DFT results

## rhombohedral Ca2Rh3Pt (space group R-3m), Mg dopant on a Ca site, 1 out of 8
optB88-vdW results
near-Fermi-level density of states (DOS, window half-width ≈ 0.4 eV): 0.829 states/eV per atom

## trigonal Ti6N2O(10-10) (space group P-31m), 8.9 Å thick film
r2SCAN meta-GGA results
calculated electronic band gap: 0.0 eV

## wurtzite-stannite Cu2CdSiS4, W dopant on a Cd site, 1 out of 4
HSE06 hybrid DFT results
a-axis lattice constant: 7.546 Å
b: 6.551 Å
cell parameter along the c axis: 6.211 Å
mean dopant–neighbour distance over the 4 closest atoms: 2.388 Å
lattice volume change on a per-atom basis: -1.545 %

## cubic dilithium oxide (Li2O) (space group Fm-3m), Be dopant on a Li site, 1 out of 32
DFT (PBEsol) results
remark: doubtful: the moment doesn't fit the electron count, so bands are partly filled on this k-mesh
calculated widest gap in the density of states around EF: 4.745 eV
calculated gap between the highest occupied and lowest unoccupied levels: 0.000 eV
observed: undoped Li2O (Fm-3m): band gap 8.0 eV (single crystal)

## tetragonal AgCd2GaO4(100) (space group I-42m), 10.2 Å thick film
DFT (PBEsol) results
γ_surf: 1.1 J/m2

## monoclinic LaAlTaNbO8 (space group P2)
SCAN results
remark: doubtful
electron band mass: 5.30 m₀

## cubic IrSn2 (space group Fm-3m), vanadium dopant on a Sn site, 1 out of 16
rev-vdW-DF2 results
near-Fermi-level density of states (DOS, window half-width ≈ 0.4 eV): 0.443 states/eV per atom

## tetragonal CoPtNi3Al5 (space group P4mm), Hg dopant on an Al site (site 5 of 5), 1 out of 20
r2SCAN meta-GGA results
near-Fermi-level density of states (DOS, window half-width ≈ 0.4 eV): 0.452 states/eV per atom

## tetragonal Fe2HfF8(110) (space group I-42m), 10.4 Å thick film
r2SCAN+rVV10 results
IP: 5.3 eV

## CsCl-type VTc(110), 10.6 Å thick film
HSE12s results
remark: doubtful: it includes the strain energy of another functional's geometry
γ_surf: 3.5 J/m2

## cubic CaYAuAg(110) (space group F-43m), 5.0 Å thick film
rMS-RPBEl results
E_vac − EF: 2.7 eV

## orthorhombic HfZr5In6(001) (space group Immm), 19.8 Å thick film
HISS results
E_vac − EF: 4.0 eV

## orthorhombic CaGa2Sn (space group Pnma), Ge dopant on a Sn site, 1 out of 8
r2SCAN meta-GGA results
near-Fermi-level density of states (DOS, window half-width ≈ 0.4 eV): 0.233 states/eV per atom

## tetragonal Na3BiO4 (space group I4/mmm)
HSE06 hybrid DFT results
median energy of optical transitions: 6.820 eV

## tetragonal BeHgS2(110) (space group I-42d), 3.8 Å thick film
DFT (PBEsol) results
IP: 6.4 eV

## trigonal ZrVI6 (space group P-31m), Te dopant on an I site, 1 out of 18
B1WC results
remark: not the ground state
calculated widest gap in the density of states around EF: 1.603 eV
calculated gap between the highest occupied and lowest unoccupied levels: 1.603 eV
net magnetic moment of the simulation cell (spin only): 6 Bohr magnetons
highest spin magnetic moment among all atomic sites: 2.524 Bohr magnetons

## Ba4NiSbO8 (space group Cmmm), neutral Ba interstitial, 28-atom cell
PBEsol+DMFT results
largest screened d-shell local moment in the paramagnetic phase: 1.862 Bohr magnetons
highest instantaneous on-site magnetic moment of the d electrons: 1.902 Bohr magnetons

## tetragonal Nb2Rh2In (space group I4/mmm)
HISS results
remark: doubtful: it relaxed to a cell whose proportions differ from the given one's by over 8%
calculated electronic band gap: 0.0 eV

## tetragonal La2Sc2Bi2P (space group I4/mmm), As dopant on a Bi site, 1 out of 10
r2SCAN meta-GGA results
near-Fermi-level density of states (DOS, window half-width ≈ 0.4 eV): 0.854 states/eV per atom

## CaMgCu4Si2Se6Te2 (space group Cm)
r2SCAN meta-GGA results
E_f: -0.6 eV atom⁻¹

## Sn2Ge2SSe3 (space group Cm)
HSE06 hybrid DFT results
calculated electronic band gap: 0.4 eV

## cubic ordered Cs0.25Rb0.75PbBr3 (space group Im-3m)
SCAN results
remark: doubtful: it includes the strain energy of another functional's geometry
ΔE_mix vs. Pm-3m CsPbBr3 and Pm-3m RbPbBr3: -0.109 meV/atom

## triclinic La2W2O9 (space group P-1), As dopant on a W site (5-fold site), 1 out of 4
HSE06 hybrid DFT results
remark: doubtful: two programs disagree under PBEsol
ΔE_sub: 5.3 eV

## cubic Cs2LiBiCl6 (space group Fm-3m), La dopant on a Bi site, 1 out of 4
r2SCAN meta-GGA results
a-axis lattice constant: 10.62 Å
mean dopant–neighbour distance over the 6 closest atoms: 2.768 Å
lattice volume change on a per-atom basis: 0.787 %

## rhombohedral Mg2PbMnO6 (space group R3), Bi dopant on a Pb site, 1 out of 4
DFT-LDA results
net magnetic moment of the simulation cell (spin only): 11 Bohr magnetons
highest spin magnetic moment among all atomic sites: 2.902 Bohr magnetons

## rhombohedral MgLaPdAg(11-20) (space group R3m), 4.6 Å thick film
r2SCAN+rVV10 results
remark: doubtful: it includes the strain energy of another functional's geometry
γ_surf: 1.1 J/m2

## orthorhombic lithium superoxide (LiO2) (space group Pbca), (001) slab, 7.4 Å thick film
r2SCAN meta-GGA results
conduction band minimum below the vacuum level: 4.6 eV

## monoclinic PtSeS (space group P2/m)
r2SCAN+D3(BJ) results
volume per atom: 21 Å3/atom

## In5GaSb6 (space group C2)
MACE-MPA-0 (machine-learned potential) results
volume per atom: 35 Å3/atom

## Mg3Ga (space group Pm-3m), (311) surface, 11.7 Å film
DFT (PBEsol) results
E_vac − EF: 3.7 eV

## Ag2Sn, (100)-oriented slab, thickness of about 7 Å, with substitution of the outermost Sn by In
DFT (PBEsol) results
remark: doubtful
E_vac − EF: 4.1 eV

## triclinic Mn2CuAs2O8 (space group P-1)
r2SCAN+rVV10 results
highest spin magnetic moment among all atomic sites: 4.300 Bohr magnetons